{"formula": "Ti3Pt3GaGeSi", "sg": "Cm", "xc": "r2SCAN", "logarithmic mean energy of the phonons that couple [meV]": 19.5, "product of λ and the phonons' mean square energy in r2SCAN [meV²]": 184}
{"formula": "RbHf6O2(CN2)3F15", "sg": "P-6m2", "xc": "r2SCANh", "net moment [μB per atom]": 0.00}
{"formula": "Cu3FeTa3O12", "sg": "R-3", "case": "temperature: 300", "xc": "HSE06", "share of the heat-carrying phonons' scattering that is by four-phonon collisions at 300 K by the Boltzmann equation in HSE06 [%]": 6.9, "free path beyond which half of the heat is carried at 300 K by the Boltzmann equation in HSE06 [nm]": 27.5}
{"formula": "AcGe", "sg": "Cmcm", "xc": "r2SCAN", "energy of formation [eV per atom]": -0.80}
{"formula": "alpha-aluminum(III) oxide", "xc": "r2SCAN", "theoretical least direct gap [eV]": 7.14, "measured": "band gap = 8.7 eV (α, single crystal)"}
{"formula": "KLi2Ba4Ru2H15", "sg": "P-3m1", "case": "temperature: 300", "xc": "Boltzmann equation in PET-MAD, on a structure that the potential relaxed and DFT didn't", "share of the lattice thermal conductivity that is tunnelling between modes at 300 K by the Boltzmann equation in a learned potential [%]": 4.46, "share of the heat-carrying phonons' scattering that is by four-phonon collisions at 300 K by the Boltzmann equation in a learned potential [%]": 4.5, "free path beyond which half of the heat is carried at 300 K by the Boltzmann equation in a learned potential [nm]": 29.9, "lattice thermal conductivity along a at 300 K by the Boltzmann equation in a learned potential [W/(m K)]": 4.97, "lattice thermal conductivity along b at 300 K by the Boltzmann equation in a learned potential [W/(m K)]": 4.97, "lattice thermal conductivity along c at 300 K by the Boltzmann equation in a learned potential [W/(m K)]": 3.20}
{"formula": "zirconium(III) nitride", "sg": "R-3m", "xc": "r2SCAN", "shear modulus [GPa]": 162, "Young's modulus [GPa]": 403, "measured": "ZrN (cubic rocksalt, Fm-3m): shear modulus = 157 GPa; ZrN (fcc, Fm-3m): Young's modulus = 510 GPa"}
{"formula": "As2SeS2", "sg": "Pmn2_1", "xc": "r2SCAN+rVV10", "shear modulus [GPa]": 8, "Young's modulus [GPa]": 22}
{"formula": "Sc3Os3Ge2B", "sg": "P-62m", "xc": "r2SCAN", "energy of formation [eV per atom]": -0.73}
{"formula": "CuBeSe2", "sg": "I-42d", "xc": "PBEsol", "net moment [μB per atom]": 0.00}
{"formula": "ordered Ga0.25Al0.75", "sg": "Pm-3m", "xc": "r2SCAN", "net moment [μB per atom]": 0.00}
{"formula": "ordered MoGa1.5Al3.5", "sg": "P321", "xc": "r2SCAN", "theoretical band gap [eV]": 0.00}
{"formula": "LiAuGa2", "sg": "Fm-3m", "xc": "G₀W₀@r2SCAN", "lifetime of electrons at 2 eV by G0W0 [fs]": 10.1, "inelastic mean free path of electrons at 2 eV by G0W0 [nm]": 10.9, "inelastic mean free path of electrons at 5 eV by G0W0 [nm]": 3.2, "lifetime of holes at 2 eV by G0W0 [fs]": 12.1, "inelastic mean free path of holes at 2 eV by G0W0 [nm]": 13.1}
{"formula": "ThCu2P2", "sg": "P-3m1", "case": "(10-12)-oriented surface", "xc": "r2SCAN", "surface energy [J/m²]": 0.79}
{"formula": "Sr3Mg2CdZn3Sb6", "sg": "Cm", "case": "(001)-oriented surface", "xc": "r2SCAN", "surface energy [J/m²]": 0.37}
{"formula": "Te3S", "sg": "P3_121", "case": "temperature: 300, bands: hse06, carriers: electrons, doping: 19", "xc": "r2SCAN's bands fitted to HSE06's (with spin-orbit coupling)", "band gap of the bands used, in HSE06 with spin-orbit coupling [eV]": 0.99}